Computed values

[PET-MAD-S 1.6 (machine-learned potential)] orthorhombic GaInNAs (space group Pmn21, orthorhombic) (remark: without LO-TO splitting): highest-frequency Γ mode without LO–TO splitting = 565 cm-1
[DFT-PBEsol] hexagonal Ti6Si2As (space group P-62m, hexagonal): near-Fermi-level density of states (DOS, window half-width ≈ 0.2 eV) = 0.413 states/eV per atom, G_VRH = 84.18 GPa, Hill Young's modulus EH = 213.0 GPa, elastic constant C11 = 271.1 GPa, elastic constant C12 = 97.99 GPa, elastic constant C13 = 106.2 GPa
[DFT-PBEsol] cubic NaKTe (space group F-43m, cubic): formation energy = -0.9 eV/atom
[DFT-r2SCAN] rhombohedral B2Ga2Al3As7 (space group R3m, rhombohedral): a = 3.842 Å, lattice constant c = 66.64 Å, volumetric mass density = 4.481 g cm⁻³, mean nearest-neighbour (NN) spacing = 2.293 Å
[PET-MAD-S 1.6 (machine-learned potential)] orthorhombic NbAu (space group Cmme, orthorhombic): min. optical phonon freq. at Γ (imag. as negative) = 27.37 cm-1
[DFT-PBEsol] NiTaF6 (space group Fm-3m) (remark: doubtful; without LO-TO splitting): highest-frequency Γ mode without LO–TO splitting = 618 cm-1
[DFT-HSE06] trigonal GaAlBP3 (space group P3m1, trigonal), +1.5% (0001) biaxial strain, out-of-plane dimension fixed: calculated electronic band gap = 1.8 eV
[DFT-r2SCAN] orthorhombic ordered RbAuSe0.75S0.25 (space group Imm2, orthorhombic): formation energy = -0.9 eV/atom
[SCAN] tetragonal Y2PtAg (space group P4/mmm, tetragonal): near-Fermi-level density of states (DOS, window half-width ≈ 0.2 eV) = 0.600 states/eV per atom, average Fermi velocity = 6.463 10⁵ m/s
[MACE-MPA-0 (machine-learned potential)] tetragonal LaNiAs (space group I41md, tetragonal): formation energy = -1.1 eV/atom
[WC] orthorhombic V4NiPd (space group Cmmm, orthorhombic): near-Fermi-level density of states (DOS, window half-width ≈ 0.2 eV) = 1.039 states/eV per atom
[PET-OMAD-S (machine-learned potential)] tetragonal Ba2ZrSnO6 (space group I4/m, tetragonal): mean atomic volume = 14 Å3/atom